First-principles data

Crystal & Space group & Case & Theory & Result & expt. \\
\hline
orthorhombic OsGa$_2$ & #70 & - & r²SCAN+rVV10 & formation energy -0.21 eV per atom & - \\
U3Zr2C5 & C2/m & - & DFT-r2SCAN & theoretical band gap 0.00 eV & - \\
orthorhombic PbCd$_2$S$_3$ & #31 & carriers: holes & DFT-HSE06 & hole mass in HSE06, in the lightest direction 1.14 mₑ; hole mass in HSE06, in the heaviest direction 1.70 mₑ; assured density-of-states mass of the holes in HSE06 3.34 mₑ; complexity factor of the holes in HSE06 4.5; assured complexity factor of the holes in HSE06 4.1; least vertical distance from the holes' band to the next, near its edge, in HSE06 0.05 eV & - \\
hexagonal Sm$_5$ZrN$_6$ & #194 & - & DFT-r2SCAN & density 8.37 g/cm³; energy above competing phases 75 meV/atom; states at Fermi level 0.12 per eV per atom & - \\
trigonal Ta$_2$NiS$_6$ & #162 & - & r²SCAN+rVV10 & volume 19.6 Å³ per atom & - \\
orthorhombic Ag$_2$AlF$_5$ & #71 & - & DFT-HSE06 & theoretical band gap 3.52 eV & - \\
orthorhombic InSe & #58 & - & r²SCAN+rVV10 & density 6.12 g/cm³; energy above competing phases 16 meV/atom; cohesive energy 3.31 eV/atom & InSe (phase not stated): density = 5.55 g/cm³ \\
rhombohedral Sm$_6$MoO$_{12}$ & #148 & - & r²SCAN+rVV10 & formation energy -3.51 eV per atom & - \\